| Compound | Space group | System | Functional | Remark | Result |
|---|---|---|---|---|---|
| BAs:Be (F-43m, [Be] = 1.1×10²¹ cm⁻³, 3.12% of the B sublattice) | - | periodic array of neutral dopants, at the undoped r2SCAN lattice, no spin-orbit coupling | TASK on r2SCAN geometries | not checked against measurements | band velocity relative to the undoped band's (corrected for the array's band folding, at the Fermi surface) 0.98; spectral weight kept by the unfolded band (at the Fermi surface) 94 %; share of the band on Be (at the Fermi surface) 2.5 %; share of the band on the replaced atom before doping (at the Fermi surface) 1.3 % |
| gaseous BrF2 | - | name: bromine difluoride | G0W0@ωB97X-D3(BJ)//ωB97X-D3(BJ) | not checked against measurements | binding energy of occupied level 7 (counted from the highest, with levels of like energy grouped) 15.6 eV; binding energy of occupied level 8 (counted from the highest, with levels of like energy grouped) 15.6 eV; binding energy of occupied level 9 (counted from the highest, with levels of like energy grouped) 16.3 eV; binding energy of occupied level 10 (counted from the highest, with levels of like energy grouped) 16.8 eV; binding energy of occupied level 11 (counted from the highest, with levels of like energy grouped) 18.0 eV; binding energy of occupied level 12 (counted from the highest, with levels of like energy grouped) 18.5 eV |
| fluorinated monoclinic HfO2(-111), with 18.3 F per nm² | - | ligand transfer F* + AlCl2(CH3) → Cl* + AlFCl(CH3), which hands Cl to a top Hf atom (originally bonded to 5 F and 3 O), 1.31 nm² cell | r2SCAN+rVV10 | not checked against measurements; the starting site has a lower form; the surface is metastable, as it has a lower form | adsorption energy before reaction (negative if bound) -1.42 eV; reaction energy (from the separated reactants to the separated products, in the surface's lowest form found) 0.19 eV |
| dissociation of adsorbed WOF$_4$ into adsorbed WF$_4$ and O on H-covered, Si-terminated tetragonal WSi$_2$(112) (7.2 H nm⁻²) | - | 1.24 nm² cell | harmonic transition-state theory on optB88-vdW//rev-vdW-DF2 | the same calculation in rev-vdW-DF2 missed its lab check on clean surfaces' barriers; DFT didn't follow the whole path; may be too fast, as any rise to the separated fragments isn't counted | log10 of the forward rate constant in s⁻¹ (200 °C) -1.7; log10 of the forward rate constant in s⁻¹ (300 °C) 0.5; log10 of the forward rate constant in s⁻¹ (400 °C) 2.1; log10 of the reaction probability per collision from the gas (300 °C, if the layer doesn't block it) -10.8 |
| In–P bond cleavage in In(OH)$_2$(H$_2$O)-PH$_2$ (a cluster model of InP) by HF in aqueous solution | - | 2 further explicit waters, etchant at 1 mol/L, a path on which the metal first binds the new group | PBE0-D3(BJ)/SMD//B3LYP-D4 | this method missed its lab check; the change with temperature is unreliable; the metal has fewer neighbors than in many solids, so may react far more easily than its film; the metal may hold too few waters; ωB97M-V's barriers on metals are below measured ones | log10 of the Eyring rate per bond in s⁻¹ (80 °C, 1 mol/L of etchant) -1.2 |
| shorted metal-ferroelectric-metal structure of Pca2_1 ZrO$_2$(001) with W(110) as top and bottom electrodes | - | 10 cation planes thick, bcc W strained to fit the film, abrupt single-domain model, polarization counted from cubic fluorite | TASK on r2SCAN+rVV10 geometries | not checked against measurements | out-of-plane electric field in the film (negative if it opposes the polarization) 1.4 MV/cm |
| OH/H-terminated GaAs(110) (one OH on each surface Ga, one H on each surface As) | - | band of the bend of OH bonded to Ga (the higher in wavenumber of 2 such; 2 modes per cell) at the reacting site after the step O-H* + MoO2Cl2 → O-MoO2Cl* + HCl, 1.4 nm² cell | r2SCAN+rVV10 | the product may have lower forms | harmonic wavenumber (intensity-weighted mean) 940 cm-1; harmonic wavenumber with D in place of H 693 cm-1 |
| H-doped cubic SrTiO$_3$ (Pm-3m) with 2.08% of the O sites substituted (1.0×10²¹ cm⁻³) | - | periodic array of neutral dopants, at the undoped r2SCAN lattice, no spin-orbit coupling | HSE06 on r2SCAN geometries | not checked against measurements | band velocity relative to the undoped band's (corrected for the array's band folding, at the Fermi surface) 0.97; spectral weight kept by the unfolded band (at the Fermi surface) 98 %; share of the band on H (at the Fermi surface) 0.0 %; share of the band on the replaced atom before doping (at the Fermi surface) 0.0 % |
| adsorbate-free Ir(111) | - | band of the symmetric Si-C stretch of CH3 bonded to Si (one mode per cell) at the reacting site after the step SiHMe3 → SiMe3* + H*, 1.0 nm² cell | r2SCAN+rVV10 | not checked against measurements; the product may have lower forms | infrared intensity (per cell, field normal to the surface) 10 km/mol |
| alpha-Al2O3 | R-3c | Be on Al's site, net spin 3 μB at charge +2 and 2 μB at charge +1 | HISS + one-dimensional multiphonon theory with HSE06 coupling | the spin is unsure; the carrier changes its orbital on the way; such values missed their lab check badly, and real capture can be far faster | direct multiphonon capture cross-section at 300 K (hole capture at charge +1) 2.7e-18 cm² |
| 2-atom indium cluster supported on bare β-Mo$_2$N(001) | - | lowest form found, unreacted with the surface | r2SCAN+rVV10 | this method missed its lab check; the slab's magnetism may be an artefact | binding energy per atom against isolated adatoms (positive if bound) 0.01 eV; energy to detach one atom as an isolated adatom 0.01 eV; binding energy per atom against free atoms (positive if bound) 3.15 eV |
| the aqueous cleavage of the Ge-H bond of GeH(SiH3)2-H (a cluster model of SiGe) by HF2⁻ with NH4⁺ | - | 3 further explicit waters, etchant at 1 mol/L, its parts already together, direct path with no adduct | LC-ωPBE-D3(BJ)/SMD//B3LYP-D4 | this method missed its lab check; ωB97M-V's barriers for Ge and SiGe are far above those from measured etch rates | Gibbs energy barrier at 25 °C (largest rise from the reactants or any minimum reached first) 138.7 kJ/mol; log10 of the Eyring rate per bond in s⁻¹ (25 °C, 1 mol/L of preassociated etchant) -11.5 |
| a Ge dangling bond (backed by two Si and one Ge) near the interface of SiO2 on relaxed Si0.5Ge0.5(001) | - | 0.9 Å into the Si0.5Ge0.5 from interface 1, total charge 0, reaction: Ge-H → H in one of that atom's back bonds | HSE06 | one path at one site in one model; this method missed its lab check | forward barrier 1.63 eV |
| SiCl3OC(CH3)(CHC(CH3)(O)) adsorbed on Sc/Si-terminated ScSi(010) (axes c < a < b) | - | - | optB88-vdW//rev-vdW-DF2 | the same calculation in rev-vdW-DF2 missed its lab check on binding energies; a lower, chelated state may have been missed | harmonic free energy of adsorption at 10 Pa (200 °C) -2.19 eV; harmonic free energy of adsorption at 10 Pa (300 °C) -1.88 eV; harmonic free energy of adsorption at 10 Pa (400 °C) -1.58 eV |
| beta-Ga$_2$O$_3$ | C2/m, monoclinic | O monovacancy adjacent to C on the O site, on the O site with 3 Ga neighbours at a mean 1.91 Å and the O site with 4 Ga neighbours at a mean 2.01 Å, net spin 0 μB at charge +2 and 1 μB at charge +1, in a metastable form at charge +2 | DD-r2SCAN | one charge is never the lowest (negative U); such values missed their lab check | emission width at 0 K (electron capture at charge +2) 0.54 eV |
| Al$_2$Sc | Fd$\bar{3}$m, cubic | isolated [110] wire in vacuum, 0.46 nm in diameter,, 5 atoms per repeat, as Al3Sc2 | PBEsol on rescaled r2SCAN geometries | - | largest atomic magnetic moment 0.19 μB; lowest atomic magnetic moment (negative if opposed to the largest) 0.00 μB; net sum of the atomic magnetic moments (per 5-atom cell) 0.40 μB |
| wurtzite GaN | P6$_3$mc, hexagonal | Ga monovacancy adjacent to Be on the Ga site, net spin 2 μB at charge 0 and 3 μB at charge -1 | HSE06 | the same atoms are lower as another defect; may be a broken-symmetry spin state; the spin is unsure; the carrier changes its orbital on the way; such barriers missed their lab check, and real ones can be far lower | Marcus capture barrier (hole capture at charge -1) 0.15 eV |
| wurtzite BeO | P6$_3$mc, hexagonal | migration of the Li$_\text{Be}$–V$_\text{Be}$ pair, path: the lowest for long-range travel within one plane, charge -3 | HSE06 | the pair may not be bound; not checked against measurements | migration barrier 1.71 eV |
| the reactant complex of the gas-phase ligand exchange SnCl2 + Ga(CH3)3 → Sn(CH3)Cl + Ga(CH3)2Cl | - | singlet | PBE0-D3(BJ)//ωB97X-D3(BJ) | not checked against measurements | enthalpy at 298 K relative to the separated reactants -20.2 kJ/mol |
| amorphous SiO$_2$ presenting 1.4 free OH per nm² | - | reaction Si* + Hhfac(g) → Si(hfac)* + H* (on O) at a top Si atom (originally bonded to 4 O), 1.45 nm² cell | RPBE//r2SCAN+rVV10 | not checked against measurements; a state may be metastable; another Si also takes a fifth neighbour, which the equation doesn't show; one patch of a glass that a learned potential made; the site is in a strained three-membered ring; the surface is metastable, as it has a lower form | reaction energy of the ligand's uptake 0.03 eV |
| pristine Rh(111) surface | - | reaction SiMe3* → SiMe2* + Me* (further dissociation; following SiMe3(NMe2) → SiMe3* + NMe2*; the grafted Si is bonded to one Rh of the surface), 0.99 nm² cell | r2SCAN+rVV10 | not checked against measurements; r2SCAN+rVV10's magnetism here may be an artefact | reaction energy -0.16 eV; reaction energy (to the product, at the best site found) -0.23 eV |
| Al3Sc | Pm-3m | randomly placed W atoms on Al sites, 12.0 per 100 lattice sites, or 16% of the Al sites | PBEsol | - | typical distance from W to the nearest W 2.65 Å; typical distance from W to the nearest Sc 2.85 Å; typical distance from W to the nearest Al 2.76 Å; typical distance from Sc to the nearest Sc 4.01 Å; typical distance from Sc to the nearest Al 2.83 Å; typical distance from Al to the nearest Al 2.80 Å |
| aqueous-phase Hf–O bond scission by HF + H$_3$O⁺ in the HfO$_2$ model cluster Hf(OH)$_3$-OHf(OH)$_3$ | - | 3 further explicit waters, etchant at 1 mol/L, its parts already together, a path on which the metal first binds the new group | ωB97M-V/C-PCM//B3LYP-D4 | this method missed its lab check; the metal has fewer neighbors than in many solids, so may react far more easily than its film; the metal may hold too few waters; ωB97M-V's barriers on metals are below measured ones; forms with a further bridge, which can be much lower, were left out | Gibbs energy barrier at 25 °C (largest rise from the reactants or any minimum reached first) 49.6 kJ/mol; log10 of the Eyring rate per bond in s⁻¹ (25 °C, 1 mol/L of preassociated etchant) 4.1 |
| an extra Ge atom in amorphous silicon oxycarbide with 9% C and no H | - | mean over cells' lowest sites | HSE06 on r2SCAN geometries | not checked against measurements; the glass is a bond-switching model; a charge between them is left out, as it didn't stay on the guest | transition level above valence band (+2/0) 2.59 eV |
| H-capped 4H-SiC(11$\bar{2}$0) | - | reaction CH4(g) + H* → CH3* + H2(g) (exchange with a surface group; the two bonds swap partners) at a surface Si atom, 1.07 nm² cell | r2SCAN+rVV10 | - | change in the cell's outward dipole (at the transition state, from the surface before the step) 0.07 e Å; change in the cell's outward dipole (after the step, with any gaseous product gone, from the surface before the step) 0.06 e Å |
| single Rh atom adsorbed on monolayer 1T-ZrS$_2$ | - | - | r2SCAN+rVV10 | - | distance to the nearest S atom (at the easiest hop's saddle) 2.27 Å; height above the clean surface's outermost atom (at the easiest hop's saddle) 0.27 Å; Bader charge (at the easiest hop's saddle) 0.01 e; magnitude of its Hirshfeld spin moment (at the easiest hop's saddle) 0.69 μB |
| a-InGaZnO$_4$ cooled at a rate of 3 × 10¹² K/s | - | O atom (bonded to 2 In, 1 Ga and 1 Zn; 2.67 Å from the defect) at an O vacancy with one H 2.3 Å away (charge -1; as H on metal; the missing O was bonded to 2 In and 1 Ga; the metals nearest to the vacant site are Ga at 1.4 Å, In at 1.8 Å, In at 2.2 Å, Ga at 3.3 Å and Zn at 3.5 Å) | r2SCAN | such values missed their lab check; a learned potential made the glass; metals trap two of the electrons, and in HSE06 such forms are almost never as stable as charge +1 | quadrupole coupling C_Q of ¹⁷O -3.44 MHz; field-gradient asymmetry η 0.45 |
| N2O adsorbed on bare Al(111) | - | coverage 0.91 per nm², intact | rev-vdW-DF2 | the same calculation in r2SCAN+rVV10 missed its lab check; at best metastable, as a reacted form is lower in r2SCAN+rVV10 | adsorption energy (negative if bound) -1.43 eV |
| reaction AlCpCl2* → AlCpCl* + Cl* on Al-terminated NiAl(100) | - | - | harmonic transition-state theory on r2SCAN+rVV10//rev-vdW-DF2 | the same calculation in rev-vdW-DF2 missed its lab check on barriers; an adsorbate's ring lies on the surface, and has nearly left its metal | log10 of the forward rate constant in s⁻¹ (200 °C) 9.1; log10 of the forward rate constant in s⁻¹ (300 °C) 9.7; log10 of the forward rate constant in s⁻¹ (400 °C) 10.2; log10 of the backward rate constant in s⁻¹ (300 °C, per site at unit coverages) 7.3 |
| Ca-doped polar orthorhombic HfO$_2$ (Pca2₁) with Ca on 6.25% of cation sites and charge-compensating vacancies on 3.12% of O sites | - | (001) film at 0% biaxial strain, one quasi-random Hf30Ca2O62 cell, uniform polarization reversal with oxygen crossing the cation planes, through Pbcm | PBEsol | the same calculation in r2SCAN+rVV10 missed its lab check; real films switch at far lower fields | intrinsic coercive field from the path's steepest slope (forward) 19.5 MV/cm; intrinsic coercive field from the path's steepest slope (backward) 19.5 MV/cm |
| sinoite (Si$_2$N$_2$O) | - | N monovacancy adjacent to Al on the Si site, charge 0, C1 symmetry, atom: the defect's Al, with 1 O and 2 N as neighbours | r2SCAN | - | single-atom (Einstein) wavenumber (stiffest axis, with all other atoms held) 645 cm-1; single-atom (Einstein) wavenumber (middle axis, with all other atoms held) 573 cm-1; single-atom (Einstein) wavenumber (softest axis, with all other atoms held) 210 cm-1 |
| Mo$_3$Si | Pm$\bar{3}$n, cubic | vacancy-assisted Nb migration, on Mo's site, paired with a vacancy of Mo | RPBE on r2SCAN geometries | not checked against measurements; activation energies built on it missed their lab check | migration barrier (along [100]) 3.11 eV; upper bound on the migration barrier (in all three dimensions) 3.22 eV; top of the highest hop in which the guest moves (above the lowest guest-vacancy pair) 0.69 eV |